With r²SCAN, we obtain for barium aluminum titanium oxide (BaAl2TiO6) (P4/mmm) an electron effective mass of 1.05 electron masses.
With GGA-PBEsol, we obtain for ZrTa (P-3m1) a density of states within about 0.2 eV of the Fermi level of 1.512 states/eV per atom and a mean Fermi velocity of 2.942 10⁵ m/s.
With GGA-PBEsol, we obtain for Al6N3PAs2 (Cm) a shortest distance from N to its first shell of neighbours of 1.884 Å and a longest distance from N to its first shell of neighbours of 2.031 Å.
With GGA-PBE, we obtain for NaAgCl2 (P-3m1) (-1.5% biaxial strain in the (0001) plane) (remark: doubtful) a hole mass (harmonic mean over directions) of 1.372 m_e.